{"formula": "B-doped a-Ti0.33(Si,Ge)0.67/Si0.5Ge0.5 contact (sample 2, dopant on Ge site 3 in plane 1, next to 1 Ti, 2 Ge and 1 Si)", "xc": "r2SCAN (VASP, relaxed)", "segregation energy with respect to a bulk site [eV]": 0.561, "electron SBH shift [eV]": -0.145, "excess volume introduced by the dopant [Å3]": -2.26}
{"formula": "W Σ11(332) grain boundary with O at interstitial site 3", "xc": "PET-MAD (a learned potential)", "segregation energy per point defect [eV]": -3.55, "EGB [J m⁻²]": -0.0638, "GB excess volume [angstrom]": 0.454}
{"formula": "wide model 7 of the a-Ti0.50Si0.50/Si interface with B_Si in plane 4 (site 8, 4 Si in the first shell)", "xc": "a tunnelling model on r2SCAN (VASP, relaxed)", "log10 of the specific contact resistivity in Ω·cm²": -9.25}
{"formula": "Sb for Si in plane 1 (site 3, with 4 Ti and 3 Si as neighbours) at a contact of amorphous Ti0.62Si0.38 on Si, sample 2", "xc": "HSE06 + spin-orbit coupling", "segregation energy with respect to a bulk site [eV]": -0.604, "electron SBH shift [eV]": -0.249}
{"formula": "(10-11) grain boundary in Ru with C at interstitial site 1 and a vacancy at the expanded site", "xc": "PET-MAD (a learned potential)", "segregation energy per point defect [eV]": -0.345, "GB excess volume [angstrom]": 1.04}
{"formula": "As_Si defect coordinated to 2 Ti and 2 Si at site 2 in plane 1 of Si/a-Ti0.50Si0.50 junction sample 10", "xc": "r2SCAN (VASP, relaxed)", "segregation energy with respect to a bulk site [eV]": -1.13, "electron SBH shift [eV]": -0.0478, "excess volume introduced by the dopant [Å3]": -1.82}
{"formula": "C migrating along the Si⁰–Si³⁺–O path at the Si(110)/SiO2 interface (model A, entry 62, Si–Si distance 2.34 Å, Si–O–Si angle 150°) under -2.5% strain", "xc": "PET-MAD (a learned potential)", "E_final − E_initial for the jump [eV]": 3.44, "Em [eV]": 3.73}
{"formula": "S for Si in plane 1 (site 1, with 2 Ti and 3 Si as neighbours) at a contact of amorphous Ti0.33Si0.67 on Si, sample 1", "xc": "r2SCAN (VASP, relaxed)", "segregation energy with respect to a bulk site [eV]": -1.41, "electron SBH shift [eV]": -0.235, "excess volume introduced by the dopant [Å3]": 0.470}
{"formula": "Si hopping along Si⁰-Si²⁺-O at a Si(110)/SiO2 interface, model D (entry 40: Si-Si 2.34 Å, Si-O-Si 140°) at +3.0% strain", "xc": "PET-MAD (a learned potential)", "E_final − E_initial for the jump [eV]": 0.373, "Em [eV]": 0.548}
{"formula": "(20-23) grain boundary in ruthenium with oxygen occupying interstitial position 1", "xc": "r2SCAN", "segregation energy per point defect [eV]": -2.59, "EGB [J m⁻²]": 0.391, "GB excess volume [angstrom]": 0.412, "RA [fΩ m²]": 0.7408}
{"formula": "the insertion of AlF into H3Sn-F", "xc": "CCSD(T) (PySCF, jul-cc-pV(D+d)Z)", "binding energy (BE) of the intermediate complex [kJ mol⁻¹]": 53.20, "energy of reaction [kJ mol⁻¹]": -191.89}
{"formula": "Cu Σ11(113) GB (3× supercell) with S substituted at its most open site", "xc": "r2SCAN", "segregation energy per point defect [eV]": -0.229, "EGB [J m⁻²]": 0.241, "GB excess volume [angstrom]": 0.627}
{"formula": "In for Si in the film (site 1, with 3 Ti and 3 Si as neighbours) at a contact of amorphous Ti0.50Si0.50 on Si, wide sample 5", "xc": "r2SCAN (VASP, unrelaxed, spin orbit: False)", "segregation energy with respect to a bulk site [eV]": -0.713, "electron SBH shift [eV]": 0.0179}
{"formula": "chemisorbed O on 1 ML Mo/Pt(111) strained by +3%", "xc": "HSE06 (our DFT code)", "adsorption energy of oxygen at a coverage of 1/4 ML [eV]": -4.52, "E_ads(O) from 1/4 to 1/2 ML [eV]": -4.53, "ΔΦ at 1/4 ML [eV]": -0.29}
{"formula": "a Σ13(510) grain boundary in Mo", "xc": "PET-MAD (a learned potential)", "GB excess volume [angstrom]": 0.165}
{"formula": "a (10-13) grain boundary in Ru, second form, with S for its tight atom", "xc": "r2SCAN (VASP, on a learned potential's structure, coarse mesh)", "segregation energy per point defect [eV]": -1.85, "EGB [J m⁻²]": -0.15}
{"formula": "S-doped W Σ19(116) grain boundary (large-volume substitutional site)", "xc": "PET-MAD (a learned potential)", "segregation energy per point defect [eV]": -2.61, "GB excess volume [angstrom]": 0.953}
{"formula": "oxygen on Re(0001), after 1000 L of O2 at 350 K", "xc": "the mean of r2SCAN and BEEF-vdW", "remark": "a saddle wasn't confirmed", "differential adsorption energy ΔE_diff of the last O adatoms [eV]": -3.14, "average E_ads of O [eV]": -3.32}
{"formula": "Ga for Si in plane 3 (site 2, with 2 Ge and 2 Si as neighbours) at a contact of amorphous Ti0.50(Si,Ge)0.50 on Si0.5Ge0.5, sample 12", "xc": "a tunnelling model on r2SCAN (our DFT code, unrelaxed)", "log10 of the specific contact resistivity in Ω·cm²": -9.44}
{"formula": "a Σ11(332) grain boundary in Cu, second form, with C in hole 1 and C in hole 2", "xc": "PET-MAD (a learned potential)", "segregation energy per point defect [eV]": -0.372, "EGB [J m⁻²]": 0.464, "GB excess volume [angstrom]": 0.428}
{"formula": "substitutional Sn on Si site 1 of plane 3, with 4 Si nearest neighbors, in sample 11 of an amorphous Ti0.50Si0.50 contact to Si", "xc": "HSE06 + spin-orbit coupling", "segregation energy with respect to a bulk site [eV]": 0.155, "electron SBH shift [eV]": -0.0491}
{"formula": "Σ5(310) Co GB co-doped with B (interstitial position 1) and S (compact substitutional position)", "xc": "PET-OMATPES (a learned potential)", "segregation energy per point defect [eV]": -1.67, "EGB [J m⁻²]": -1.29, "GB excess volume [angstrom]": 0.785}
{"formula": "Σ3(112) grain boundary in Cu with Si at interstitial site 1 and B at interstitial site 2", "xc": "r2SCAN (CP2K, on a learned potential's structure)", "RA [fΩ m²]": 0.7348}
{"formula": "substitutional Ga on Si site 4 of plane 3, with 4 Si nearest neighbors, in sample 3 of an amorphous Co0.50Si0.50 contact to Si", "xc": "r2SCAN (VASP, unrelaxed)", "segregation energy with respect to a bulk site [eV]": -0.306, "electron SBH shift [eV]": 0.534}
{"formula": "O on Rh(111) exposed to 30 L O2 at 200 K", "xc": "PET-MAD (a learned potential)", "differential adsorption energy ΔE_diff of the last O adatoms [eV]": -1.16, "average E_ads of O [eV]": -2.27}
{"formula": "oxygen diffusion via O–Si⁴⁺–O in amorphous SiO2 strained by +8.0% (model B, around site 30, Si–O–Si bond angles of 128° and 138°)", "xc": "HSE06", "E_final − E_initial for the jump [eV]": -2.90, "Em [eV]": 1.32}
{"formula": "O/Pt(111) at -3% strain", "xc": "r2SCAN (VASP, four layers)", "adsorption energy of oxygen at a coverage of 1/4 ML [eV]": -0.863, "E_ads(O) from 1/4 to 1/2 ML [eV]": -0.553, "ΔΦ at 1/4 ML [eV]": 0.08, "perpendicular O–substrate stretch at θ = 1/4 ML [1/cm]": 497}
{"formula": "Ge jump along Si(0)-Si(2+)-O in model A of the SiO2/Si(001) interface (entry 3, with Si-Si bond length 2.40 Å and Si-O-Si bond angle 126°)", "xc": "PET-MAD (a learned potential)", "E_final − E_initial for the jump [eV]": 0.229, "Em [eV]": 0.789}
{"formula": "Si²⁺–O–Si³⁺ diffusion path of B across bridge 19 (Si–O–Si = 148°) at the -1.2%-strained Si(001)–SiO2 interface (model B)", "xc": "HSE06", "defect formation energy E_form, taking the atom in crystalline silicon as the reference [eV]": 3.11, "E_final − E_initial for the jump [eV]": 0.493, "Em [eV]": 1.60}
{"formula": "oxygen on a monolayer of Be on Cu on Be(0001) at +6.7% strain", "xc": "PET-MAD (a learned potential)", "adsorption energy of oxygen at a coverage of 1/4 ML [eV]": -5.38, "E_ads(O) from 1/4 to 1/2 ML [eV]": -6.17, "adsorption energy of oxygen on increasing the coverage from 1/2 to 1 ML [eV]": -5.72, "perpendicular O–substrate stretch at θ = 1/4 ML [1/cm]": 410}
{"formula": "(10-14) ruthenium grain boundary in its second structural form", "xc": "PET-MAD (a learned potential)", "EGB [J m⁻²]": 1.59, "GB excess volume [angstrom]": 0.253}
{"formula": "interstitial P in the amorphous film of an a-Ti0.50Si0.50/Si contact (site 3, 4 Ti and 4 Si neighbors, sample 17)", "xc": "r2SCAN", "excess volume introduced by the dopant [Å3]": 11.6, "residual energy after dopant removal [eV]": 0.00021, "absolute residual ΔV after dopant removal [Å3]": 0.069}